Calculated properties

Formula  Space group  Case  Theory  Energy relative to the unstrained cell [meV/atom]  Uniaxial stress, positive in tension [GPa]
MgHg3Zn2S6  P3m1  -2.25% uniaxial strain along [0001]  DFT-PBEsol  2.915  -1.742